formula, symmetry, system, method, result, lab value
Ba3Ta2O8, R-3m, -, MACE-MPA-0 (machine-learned potential), formation energy -3.1 eV/atom, -
Pd2AuAl, P4/mmm, -, PET-OMAD-S (machine-learned potential), bulk modulus 168 GPa, -
YRuCu, Imma, -1% biaxial strain in the (001) plane, DFT (PBEsol), "density of states within about 0.2 eV of the Fermi level 0.594 states/eV per atom; energy relative to the unstrained cell 2.081 meV/atom; mean in-plane stress, positive in tension -2.109 GPa", -
hcp elemental magnesium, -, -3.6% uniaxial strain along [11-20], DFT (r2SCAN), lattice constant c 5.147 Å; density 1.819 g/cm³; mean distance to the nearest neighbour 3.077 Å; shortest distance from Mg to its first shell of neighbours 3.077 Å; longest distance from Mg to its first shell of neighbours 3.197 Å; mean transverse strain 1.041 %, "unstrained Mg (P63/mmc): density = 1746 kg/m³, or 1.746 g/cm³ (293 K); unstrained Mg (hcp, P63/mmc): a = 3.209, c = 5.211 Å (298 K)"
PbZn4SeTe4, R3m, -, PET-OMat-S (machine-learned potential), volume 31 Å³/atom, -
Mg3VO4, P2/c, -, HISS, calculated band gap 4.7 eV, -
rock-salt tantalum(IV) carbide, -, +3% uniaxial strain along [111], N12, lowest optical phonon at the zone centre (negative if imaginary) 573.0 cm⁻¹, -
B4PAsSb2, Amm2, +1.5% biaxial strain in the (010) plane, hybrid DFT (HSE06), calculated band gap 1.2 eV, -
RbZn4P2Bi, R-3m, -, DFT (r2SCAN), lowest optical phonon at the zone centre (negative if imaginary) 29.97 cm⁻¹, -
Ga2Al2PSb3, Fmm2, -, DFT (PBEsol), volume 26 Å³/atom, -
Ta3W2Ni, P4/mmm, -, r2SCAN+rVV10, calculated band gap 0.0 eV, -
C6N4, P21/c, at 1.5 GPa, PET-OMat-S+D3(BJ) (machine-learned potential), volume 14 Å³/atom, -